DFT results

At the DFT-r2SCAN level, a Zn atom (bonded to 4 O; 2.62 Å from the defect) at interstitial H (charge -1; as a hydroxyl; nearest metals Ga at 2.4 Å, Zn at 2.6 Å, In at 2.8 Å, Ga at 3.1 Å and Zn at 3.3 Å) in amorphous InGaZnO4 (remark: not checked against measurements; a learned potential made the glass; metals trap two of the electrons, and in HSE06 such forms are almost never as stable as charge +1; includes a lasting rearrangement of the glass; without the cell's charged background, about 0.2 eV higher per unit of positive charge; with the core hole its sign may differ) shows an initial-state Zn 1s core-level shift (CLS) from the mean Zn binding energy in the defect-free film of -0.30 eV and an initial-state Zn 1s core-level binding energy shift relative to the same atom in the defect-free structure of 0.12 eV.